Relaxed structures from a DFT study of interstitial Ar at the Frank partial of interstitial type in Si (Fd-3m)

They can include metastable forms and reference structures, such as a clean host or a free molecule. Learned potentials proposed many of the starting structures, and made any amorphous part.

The defect in the dipole's cell (ArSi624), relaxed in r2SCAN:
625
Lattice="20.0514 -20.3168 -0.0005 20.2121 20.3168 -0.0013 0 0 15.3992" pbc="T T T"
Si 25.356 -12.394 0.021
Si 18.639 -9.762 0.02
Si 14.109 -9.167 0.004
Si 20.886 -9.014 0.042
Si 14.126 -6.775 0.044
Si 25.556 6.787 0.049
Si 18.794 9.023 0.035
Si 25.575 9.178 0.004
Si 21.043 9.771 0.016
Si 14.317 10.067 0.049
Si 14.328 12.413 0.001
Si 25.366 -10.051 0.06
Si 27.652 -9.52 0.104
Si 27.647 -7.138 0.125
Si 20.906 -6.663 0.084
Si 29.916 -6.554 0.127
Si 23.183 -5.976 0.107
Si 16.359 -5.901 0.07
Si 16.371 -3.52 0.121
Si 11.795 -2.813 0.121
Si 18.646 -2.739 0.135
Si 21.028 2.75 0.136
Si 23.306 3.531 0.128
Si 16.447 3.607 0.142
Si 23.322 5.912 0.072
Si 16.491 5.983 0.099
Si 9.776 6.564 0.131
Si 18.769 6.672 0.08
Si 12.04 7.146 0.118
Si 12.036 9.526 0.099
Si 29.909 -4.156 0.183
Si 23.197 -3.596 0.165
Si 25.468 -2.882 0.209
Si 18.7 -0.366 0.198
Si 20.975 0.378 0.202
Si 14.162 2.896 0.168
Si 27.871 2.864 0.154
Si 9.759 4.167 0.176
Si 25.465 -0.451 0.315
Si 14.171 0.475 0.282
Si 11.913 -0.294 0.425
Si 27.686 0.388 0.529
Si 8.313 -1.34 1.469
Si 31.414 1.397 1.508
Si 6.028 -1.137 1.591
Si 33.701 1.175 1.609
Si 19.762 -19.146 1.743
Si 35.892 -1.944 1.742
Si 33.8 -1.082 1.701
Si 5.964 1.124 1.651
Si 3.856 1.957 1.731
Si 37.828 1.984 1.725
Si 22.108 18.348 1.727
Si 19.965 19.16 1.743
Si 17.566 -15.992 1.833
Si 6.389 -4.771 1.836
Si 8.505 -3.637 1.838
Si 33.316 4.793 1.842
Si 19.939 15.215 1.842
Si 22.135 16.006 1.828
Si 24.123 -16.06 1.866
Si 19.761 -15.201 1.85
Si 26.442 -13.25 1.944
Si 13.081 -13.201 1.869
Si 19.754 -12.871 1.896
Si 15.263 -12.229 1.888
Si 21.988 -12.144 1.919
Si 15.267 -9.873 1.927
Si 10.803 -9.576 1.892
Si 17.494 -9.019 1.949
Si 10.851 -7.198 1.888
Si 33.317 -4.719 1.862
Si 35.619 -4.24 1.851
Si 31.192 3.682 1.859
Si 6.366 4.741 1.896
Si 28.835 7.211 1.892
Si 22.191 9.031 1.945
Si 28.882 9.59 1.892
Si 24.419 9.887 1.926
Si 17.703 12.158 1.907
Si 24.43 12.244 1.883
Si 19.939 12.884 1.889
Si 26.613 13.22 1.864
Si 13.247 13.27 1.927
Si 28.737 -10.437 2.031
Si 22.005 -9.809 1.962
Si 24.28 -9.181 1.987
Si 30.997 -7.49 2.034
Si 24.298 -6.817 2.026
Si 17.507 -6.658 1.992
Si 12.97 -6.033 1.972
Si 19.767 -5.884 2.013
Si 12.96 -3.596 2.036
Si 19.911 5.894 2.009
Si 26.707 6.061 1.987
Si 13.106 6.21 2.046
Si 22.173 6.669 1.992
Si 15.385 6.833 2.018
Si 8.694 7.5 2.041
Si 15.406 9.197 1.976
Si 17.682 9.823 1.955
Si 10.953 10.448 2.027
Si 26.578 -6.196 2.051
Si 26.608 -3.787 2.098
Si 19.787 -3.52 2.062
Si 28.885 -3.132 2.143
Si 22.067 -2.787 2.09
Si 15.219 -2.737 2.053
Si 22.093 -0.41 2.147
Si 17.563 0.423 2.13
Si 17.59 2.799 2.071
Si 24.454 2.753 2.066
Si 10.792 3.159 2.136
Si 19.877 3.53 2.056
Si 26.709 3.633 2.065
Si 13.069 3.803 2.083
Si 15.298 -0.341 2.18
Si 24.35 0.356 2.211
Si 10.88 0.721 2.424
Si 28.797 -0.687 2.456
Si 8.832 -0.07 3.333
Si 30.866 0.095 3.336
Si 5.058 -1.93 3.538
Si 34.684 1.963 3.545
Si 32.538 -1.575 3.564
Si 2.908 -1.158 3.637
Si 36.832 1.176 3.642
Si 7.16 1.595 3.572
Si 20.779 -18.339 3.669
Si 36.883 -1.138 3.662
Si 2.862 1.155 3.656
Si 18.962 18.354 3.674
Si 20.84 -15.997 3.769
Si 23.055 -15.26 3.793
Si 16.477 -15.219 3.765
Si 16.433 -12.9 3.809
Si 23.08 -12.946 3.84
Si 18.645 -12.095 3.826
Si 11.949 -10.231 3.818
Si 9.703 -6.543 3.803
Si 5.188 -4.22 3.752
Si 9.726 -4.153 3.787
Si 32.245 -3.863 3.791
Si 7.447 3.882 3.818
Si 29.96 4.179 3.802
Si 34.521 4.247 3.759
Si 29.98 6.566 3.811
Si 32.118 7.723 3.796
Si 27.735 10.248 3.818
Si 21.051 12.11 3.818
Si 27.781 12.612 3.794
Si 23.264 12.917 3.804
Si 16.615 12.962 3.829
Si 23.233 15.238 3.757
Si 16.645 15.276 3.778
Si 18.865 16.012 3.762
Si 25.359 -12.389 3.869
Si 25.371 -10.045 3.909
Si 18.645 -9.756 3.869
Si 14.109 -9.165 3.855
Si 20.893 -9.008 3.891
Si 14.125 -6.773 3.894
Si 20.914 -6.658 3.933
Si 16.358 -5.9 3.92
Si 23.32 5.914 3.925
Si 16.492 5.981 3.946
Si 18.77 6.671 3.929
Si 25.553 6.795 3.907
Si 18.796 9.021 3.883
Si 25.573 9.184 3.859
Si 12.036 9.528 3.947
Si 21.044 9.77 3.866
Si 14.32 10.062 3.898
Si 14.335 12.406 3.852
Si 27.655 -9.513 3.952
Si 27.651 -7.13 3.969
Si 29.915 -6.544 3.973
Si 23.192 -5.969 3.955
Si 29.931 -4.143 4.026
Si 23.23 -3.592 4.002
Si 16.367 -3.52 3.974
Si 25.517 -2.882 4.034
Si 11.794 -2.813 3.971
Si 18.641 -2.738 3.989
Si 21.026 2.752 3.989
Si 27.889 2.834 3.988
Si 14.162 2.895 4.018
Si 23.304 3.534 3.984
Si 16.447 3.606 3.992
Si 9.759 4.167 4.026
Si 9.776 6.564 3.981
Si 12.04 7.146 3.967
Si 25.508 -0.46 4.149
Si 18.694 -0.365 4.054
Si 20.965 0.38 4.063
Si 14.171 0.474 4.131
Si 11.912 -0.294 4.275
Si 27.769 0.313 4.311
Si 8.312 -1.34 5.321
Si 31.407 1.362 5.312
Si 6.026 -1.138 5.444
Si 33.696 1.158 5.434
Si 33.753 -1.106 5.474
Si 5.962 1.124 5.502
Si 19.775 -19.145 5.589
Si 35.863 -1.944 5.573
Si 3.854 1.957 5.584
Si 37.844 1.986 5.571
Si 22.126 18.346 5.57
Si 19.988 19.161 5.581
Si 24.123 -16.06 5.716
Si 17.573 -15.99 5.681
Si 19.766 -15.199 5.7
Si 13.077 -13.199 5.718
Si 19.757 -12.869 5.746
Si 15.262 -12.228 5.737
Si 10.803 -9.574 5.743
Si 10.85 -7.196 5.739
Si 6.389 -4.771 5.688
Si 33.332 -4.727 5.715
Si 35.63 -4.243 5.701
Si 8.505 -3.637 5.689
Si 31.192 3.656 5.694
Si 6.365 4.741 5.746
Si 33.308 4.795 5.688
Si 28.83 7.219 5.743
Si 28.88 9.595 5.743
Si 24.429 12.245 5.736
Si 19.943 12.882 5.738
Si 26.613 13.22 5.716
Si 19.947 15.212 5.688
Si 22.141 16.005 5.676
Si 26.443 -13.25 5.793
Si 21.99 -12.141 5.768
Si 15.268 -9.872 5.776
Si 22.008 -9.806 5.812
Si 24.283 -9.179 5.836
Si 17.496 -9.017 5.797
Si 17.51 -6.656 5.841
Si 12.97 -6.032 5.822
Si 26.713 6.048 5.832
Si 22.172 6.67 5.845
Si 22.191 9.031 5.797
Si 15.41 9.188 5.823
Si 17.684 9.819 5.804
Si 24.418 9.89 5.779
Si 17.708 12.154 5.755
Si 13.251 13.263 5.777
Si 28.738 -10.436 5.879
Si 30.999 -7.486 5.878
Si 24.303 -6.815 5.875
Si 26.584 -6.196 5.9
Si 19.772 -5.881 5.861
Si 26.62 -3.787 5.945
Si 12.959 -3.595 5.887
Si 19.8 -3.518 5.906
Si 22.087 -2.786 5.928
Si 15.216 -2.736 5.904
Si 24.464 2.749 5.914
Si 17.588 2.801 5.922
Si 19.876 3.532 5.908
Si 26.725 3.609 5.906
Si 13.069 3.8 5.932
Si 19.91 5.895 5.861
Si 13.107 6.206 5.893
Si 15.386 6.826 5.867
Si 8.694 7.501 5.89
Si 10.953 10.449 5.874
Si 28.901 -3.142 5.994
Si 22.117 -0.41 5.989
Si 15.295 -0.34 6.032
Si 17.559 0.424 5.984
Si 24.386 0.353 6.049
Si 10.791 3.158 5.985
Si 28.813 -0.703 6.304
Si 10.879 0.721 6.274
Si 8.832 -0.07 7.184
Si 30.882 0.088 7.165
Si 5.053 -1.929 7.392
Si 32.55 -1.588 7.376
Si 7.16 1.595 7.423
Si 34.694 1.965 7.363
Si 20.773 -18.341 7.525
Si 2.901 -1.159 7.492
Si 36.904 -1.142 7.475
Si 2.858 1.153 7.509
Si 36.838 1.173 7.48
Si 18.98 18.351 7.501
Si 20.838 -15.999 7.621
Si 23.053 -15.262 7.644
Si 16.478 -15.219 7.611
Si 5.186 -4.219 7.604
Si 9.726 -4.154 7.638
Si 32.252 -3.872 7.637
Si 29.962 4.174 7.639
Si 34.523 4.247 7.595
Si 32.117 7.722 7.647
Si 27.781 12.61 7.647
Si 23.231 15.24 7.61
Si 16.66 15.271 7.622
Si 18.876 16.011 7.607
Si 16.433 -12.899 7.657
Si 23.079 -12.948 7.69
Si 25.357 -12.391 7.719
Si 18.645 -12.095 7.674
Si 11.949 -10.232 7.669
Si 18.645 -9.756 7.718
Si 14.11 -9.165 7.704
Si 20.893 -9.009 7.74
Si 14.126 -6.773 7.744
Si 9.703 -6.544 7.654
Si 7.447 3.88 7.667
Si 29.98 6.562 7.653
Si 18.795 9.022 7.735
Si 25.575 9.178 7.707
Si 21.043 9.771 7.717
Si 14.323 10.049 7.744
Si 27.735 10.247 7.671
Si 21.05 12.111 7.67
Si 14.342 12.388 7.694
Si 23.263 12.919 7.656
Si 16.619 12.957 7.676
Si 25.37 -10.048 7.758
Si 27.654 -9.518 7.801
Si 27.651 -7.135 7.818
Si 20.914 -6.658 7.781
Si 29.917 -6.555 7.82
Si 23.192 -5.97 7.803
Si 16.36 -5.899 7.769
Si 23.232 -3.594 7.847
Si 16.37 -3.519 7.82
Si 11.794 -2.813 7.822
Si 18.646 -2.738 7.833
Si 21.031 2.751 7.837
Si 27.897 2.82 7.84
Si 23.31 3.529 7.831
Si 16.446 3.607 7.843
Si 23.323 5.91 7.774
Si 16.49 5.983 7.799
Si 9.775 6.562 7.829
Si 18.769 6.672 7.781
Si 25.558 6.785 7.753
Si 12.04 7.138 7.813
Si 12.039 9.517 7.789
Si 29.939 -4.156 7.878
Si 25.518 -2.886 7.88
Si 18.702 -0.366 7.899
Si 20.978 0.378 7.905
Si 14.162 2.896 7.868
Si 9.758 4.165 7.875
Si 25.522 -0.465 8.001
Si 14.169 0.474 7.983
Si 11.912 -0.294 8.126
Si 27.79 0.294 8.17
Si 31.429 1.4 9.108
Si 8.312 -1.341 9.172
Si 33.853 -1.09 9.214
Si 6.025 -1.138 9.296
Si 33.713 1.169 9.254
Si 19.758 -19.148 9.443
Si 35.929 -1.957 9.397
Si 5.962 1.123 9.353
Si 3.854 1.954 9.435
Si 37.824 1.982 9.425
Si 22.107 18.348 9.425
Si 19.962 19.158 9.435
Si 17.565 -15.993 9.531
Si 6.388 -4.771 9.539
Si 33.356 -4.762 9.535
Si 35.645 -4.249 9.541
Si 8.504 -3.637 9.54
Si 31.2 3.676 9.533
Si 33.319 4.794 9.533
Si 19.942 15.215 9.543
Si 22.137 16.007 9.529
Si 24.121 -16.063 9.566
Si 19.759 -15.203 9.55
Si 26.44 -13.254 9.643
Si 13.082 -13.201 9.566
Si 19.752 -12.873 9.596
Si 15.264 -12.228 9.586
Si 21.986 -12.146 9.618
Si 15.268 -9.873 9.625
Si 10.803 -9.578 9.594
Si 17.495 -9.018 9.646
Si 10.851 -7.199 9.589
Si 6.364 4.738 9.595
Si 28.836 7.206 9.594
Si 22.191 9.031 9.646
Si 28.883 9.586 9.594
Si 24.419 9.887 9.627
Si 17.705 12.157 9.609
Si 24.429 12.244 9.585
Si 19.94 12.884 9.59
Si 13.259 13.236 9.615
Si 26.612 13.22 9.566
Si 28.735 -10.444 9.728
Si 22.003 -9.811 9.661
Si 24.278 -9.186 9.686
Si 31.006 -7.521 9.71
Si 24.297 -6.822 9.723
Si 17.509 -6.657 9.69
Si 26.577 -6.205 9.746
Si 12.971 -6.033 9.672
Si 19.77 -5.883 9.709
Si 12.961 -3.596 9.737
Si 19.911 5.894 9.71
Si 26.715 6.04 9.68
Si 13.106 6.21 9.745
Si 22.173 6.669 9.693
Si 15.385 6.831 9.72
Si 8.691 7.495 9.739
Si 15.407 9.195 9.679
Si 17.682 9.822 9.656
Si 10.955 10.426 9.716
Si 26.61 -3.796 9.792
Si 19.796 -3.52 9.752
Si 28.892 -3.165 9.843
Si 22.079 -2.789 9.77
Si 15.219 -2.736 9.753
Si 22.119 -0.412 9.836
Si 17.563 0.423 9.83
Si 24.467 2.743 9.763
Si 17.59 2.8 9.771
Si 10.791 3.159 9.836
Si 19.877 3.531 9.756
Si 26.729 3.601 9.755
Si 13.069 3.803 9.783
Si 15.298 -0.34 9.88
Si 24.389 0.345 9.897
Si 10.879 0.721 10.124
Si 28.872 -0.715 10.168
Si 30.983 0.102 10.934
Si 8.832 -0.07 11.034
Si 32.711 -1.596 11.109
Si 5.048 -1.929 11.241
Si 34.651 1.939 11.232
Si 2.895 -1.159 11.342
Si 36.869 -1.139 11.346
Si 36.81 1.173 11.336
Si 7.161 1.595 11.273
Si 20.768 -18.345 11.373
Si 32.241 -3.902 11.407
Si 2.854 1.153 11.358
Si 18.952 18.356 11.365
Si 20.832 -16.004 11.47
Si 23.048 -15.267 11.493
Si 16.467 -15.23 11.463
Si 23.072 -12.955 11.54
Si 16.426 -12.909 11.507
Si 18.638 -12.102 11.525
Si 11.95 -10.238 11.518
Si 9.703 -6.545 11.503
Si 5.185 -4.219 11.454
Si 9.726 -4.154 11.488
Si 7.447 3.881 11.518
Si 29.971 4.152 11.493
Si 34.511 4.228 11.451
Si 29.986 6.546 11.506
Si 32.119 7.714 11.496
Si 27.736 10.245 11.518
Si 21.049 12.112 11.52
Si 27.782 12.609 11.495
Si 23.262 12.918 11.505
Si 16.613 12.963 11.529
Si 23.229 15.24 11.461
Si 16.646 15.277 11.483
Si 18.864 16.014 11.463
Si 25.35 -12.402 11.569
Si 25.357 -10.062 11.608
Si 18.639 -9.762 11.568
Si 14.109 -9.168 11.554
Si 20.886 -9.015 11.589
Si 14.126 -6.775 11.594
Si 20.907 -6.664 11.631
Si 29.907 -6.631 11.647
Si 16.359 -5.901 11.619
Si 23.323 5.911 11.622
Si 16.491 5.983 11.649
Si 18.769 6.672 11.63
Si 25.557 6.786 11.598
Si 18.794 9.023 11.585
Si 25.575 9.177 11.555
Si 12.036 9.525 11.647
Si 21.043 9.771 11.567
Si 14.319 10.063 11.602
Si 14.333 12.408 11.56
Si 27.64 -9.537 11.651
Si 27.63 -7.161 11.664
Si 23.185 -5.978 11.651
Si 29.868 -4.272 11.702
Si 23.211 -3.6 11.691
Si 16.372 -3.52 11.671
Si 25.49 -2.898 11.72
Si 11.795 -2.813 11.671
Si 18.648 -2.739 11.683
Si 18.701 -0.366 11.747
Si 21.03 2.75 11.685
Si 27.899 2.81 11.689
Si 14.162 2.896 11.718
Si 23.309 3.53 11.677
Si 16.447 3.607 11.692
Si 9.758 4.167 11.726
Si 9.775 6.563 11.68
Si 12.039 7.145 11.667
Si 25.527 -0.474 11.846
Si 20.976 0.377 11.75
Si 14.171 0.474 11.831
Si 11.913 -0.294 11.975
Si 27.798 0.284 12.027
Ar 30.883 -1.943 13.023
Si 8.31 -1.341 13.021
Si 31.382 1.316 13.032
Si 6.023 -1.137 13.144
Si 33.675 1.144 13.14
Si 33.792 -1.115 13.171
Si 5.961 1.124 13.202
Si 19.755 -19.148 13.292
Si 35.892 -1.941 13.284
Si 3.852 1.955 13.283
Si 37.819 1.978 13.273
Si 22.103 18.348 13.275
Si 19.958 19.158 13.29
Si 24.12 -16.062 13.416
Si 17.561 -15.998 13.382
Si 19.755 -15.209 13.4
Si 13.075 -13.216 13.418
Si 19.746 -12.879 13.446
Si 15.258 -12.236 13.437
Si 10.804 -9.579 13.442
Si 10.851 -7.2 13.438
Si 6.388 -4.771 13.388
Si 33.306 -4.694 13.399
Si 35.615 -4.237 13.398
Si 8.504 -3.638 13.389
Si 31.192 3.621 13.391
Si 6.364 4.739 13.446
Si 33.304 4.773 13.387
Si 28.837 7.206 13.439
Si 28.883 9.585 13.441
Si 24.429 12.244 13.434
Si 19.938 12.885 13.44
Si 26.612 13.22 13.415
Si 19.938 15.217 13.394
Si 22.134 16.007 13.379
Si 26.44 -13.252 13.494
Si 21.978 -12.156 13.468
Si 15.265 -9.879 13.476
Si 21.99 -9.824 13.512
Si 24.261 -9.207 13.536
Si 17.492 -9.022 13.497
Si 17.508 -6.66 13.54
Si 12.97 -6.034 13.521
Si 26.713 6.046 13.527
Si 22.173 6.669 13.541
Si 22.191 9.031 13.495
Si 15.406 9.195 13.529
Si 17.681 9.823 13.506
Si 24.419 9.887 13.475
Si 17.702 12.159 13.459
Si 13.242 13.288 13.476
Si 28.736 -10.439 13.58
Si 30.996 -7.497 13.582
Si 24.269 -6.851 13.575
Si 26.544 -6.253 13.601
Si 19.769 -5.885 13.56
Si 12.961 -3.596 13.586
Si 19.797 -3.52 13.605
Si 22.082 -2.789 13.626
Si 15.219 -2.737 13.602
Si 24.462 2.749 13.61
Si 17.59 2.8 13.621
Si 19.877 3.53 13.605
Si 26.723 3.611 13.595
Si 13.069 3.804 13.633
Si 19.911 5.894 13.559
Si 13.106 6.21 13.595
Si 15.385 6.832 13.57
Si 8.692 7.498 13.591
Si 10.953 10.443 13.578
Si 26.455 -3.862 13.667
Si 28.683 -3.267 13.747
Si 22.114 -0.411 13.682
Si 15.298 -0.341 13.729
Si 17.563 0.423 13.679
Si 24.381 0.353 13.735
Si 10.792 3.159 13.685
Si 10.88 0.721 13.973
Si 28.663 -0.694 14.143
Si 8.834 -0.069 14.882
Si 30.833 0.124 14.978
Si 5.048 -1.929 15.09
Si 7.162 1.596 15.121
Si 34.663 1.937 15.085
Si 20.769 -18.343 15.221
Si 32.62 -1.513 15.185
Si 2.895 -1.159 15.19
Si 36.875 -1.137 15.211
Si 2.854 1.154 15.207
Si 36.82 1.174 15.191
Si 18.955 18.355 15.223
Si 20.835 -16.001 15.32
Si 23.051 -15.264 15.343
Si 16.467 -15.23 15.314
Si 5.185 -4.218 15.302
Si 9.727 -4.154 15.336
Si 32.237 -3.816 15.347
Si 29.97 4.162 15.344
Si 34.511 4.227 15.302
Si 32.118 7.717 15.346
Si 27.782 12.609 15.344
Si 23.229 15.24 15.309
Si 16.638 15.28 15.327
Si 18.86 16.013 15.312
Si 23.076 -12.95 15.39
Si 16.426 -12.909 15.358
Si 18.638 -12.102 15.375
Si 11.949 -10.236 15.368
Si 9.703 -6.544 15.352
Si 7.447 3.882 15.367
Si 29.984 6.553 15.355
Si 27.736 10.245 15.366
Si 21.049 12.112 15.369
Si 23.262 12.918 15.354
Si 16.61 12.965 15.379
